[r2SCAN] amorphous InGaZnO4 of low density (4.75 g/cm³), O atom (bonded to 3 In; 2.98 Å from the defect) at an O vacancy holding one H (charge -1; as H on metal; the missing O was bonded to 3 In; nearest metals In at 2.0 Å, In at 2.6 Å, In at 2.9 Å, Zn at 3.1 Å and In at 3.6 Å) (remark: such values missed their lab check; a learned potential made the glass; metals trap two of the electrons, and in HSE06 such forms are almost never as stable as charge +1): ¹⁷O NMR quadrupolar coupling parameter C_Q = 4.37 MHz, electric-field-gradient (EFG) asymmetry η = 0.79
[scalar-relativistic MP2] two-atom system of uncharged Al and Sb in free space, lowest state found, referenced to the free atoms (remark: not checked against measurements; the basis may hold a barely bound electron too tightly): pair potential V(r) at r = 0.4 Å = 2353.0 eV
[DD-PBE0 on HSE06 geometries] alpha-Al2O3 (R-3c, No. 167), Zr at the Al position, charge 0, spin 1/2, about C1 symmetry, nucleus: O with 3 Al at 1.83 to 1.99 Å and 1 Zr at 2.19 Å, 2.19 Å from the atom with the most spin: isotropic ¹⁷O HFCC = -6.27 MHz, electron–nuclear dipolar coupling constant T for ¹⁷O (A∥ = A_iso + 2T) = -3.27 MHz, CQ(¹⁷O) = 2.74 MHz, spin-up minus spin-down electron count in the atom's Voronoi cell = 0.038 electrons
[PBE0-D3(BJ)//ωB97X-D3(BJ)] the gas-phase dissociation Si3Cl8 → SiCl3SiClSiCl3 + Cl, parent molecule: octachlorotrisilane (remark: not checked against measurements): energy required to break the bond at T = 0 K = 4.38 eV